Calculated properties

crystal; symmetry; system; theory; remark; result; observed
Y6NiI10; P-1; Ti substituting for Y (site 1 of 3), 1 in 12; HSE06; -; "calculated max. energy gap near E_F 0.982 eV; calculated energy gap between occupied and unoccupied states 0.982 eV; cell spin magnetic moment 1 Bohr magnetons; highest spin magnetic moment among all atomic sites 1.204 Bohr magnetons"; -
AuCoO2; P63/mmc; Ni substituting for Co, 1 in 8; HSE06; doubtful; calculated max. energy gap near E_F 0.738 eV; -
HfSn3S2Se6; Pm, #6; -; HSE06+D3(BJ); -; "calculated max. energy gap near E_F 0.398 eV; calculated energy gap between occupied and unoccupied states 0.398 eV"; -
Rb3LaCl6; R-3, #148; -; HSE06; -; "calculated max. energy gap near E_F 6.489 eV; calculated energy gap between occupied and unoccupied states 6.489 eV"; -
SiO2; P-1, #2; Pb replacing Si (site 2 of 2), 1 in 12; HSE06; -; "calculated max. energy gap near E_F 4.590 eV; calculated energy gap between occupied and unoccupied states 4.590 eV"; undoped SiO2 (phase not stated): band gap = 9.0 eV (300 K)
LiNbO3-type ZnSnO3; -; Nb replacing Sn, 25% Nb; B1WC; doubtful: the moment doesn't fit the electron count, so bands are partly filled on this k-mesh; "calculated max. energy gap near E_F 3.044 eV; calculated energy gap between occupied and unoccupied states 0.000 eV; cell spin magnetic moment 0.749 Bohr magnetons; highest spin magnetic moment among all atomic sites 0.538 Bohr magnetons"; undoped ZnSnO3 (R3c): band gap = 3.4 eV
Ge6SSe4Te; P3m1; -; r²SCANh; -; "calculated max. energy gap near E_F 0.598 eV; calculated energy gap between occupied and unoccupied states 0.598 eV"; -
Ga8PAs5Sb2; Pmm2; Ge substituting for As (site 2 of 3), 1 in 10; HSE06; -; "calculated max. energy gap near E_F 0.846 eV; calculated energy gap between occupied and unoccupied states 0.000 eV"; -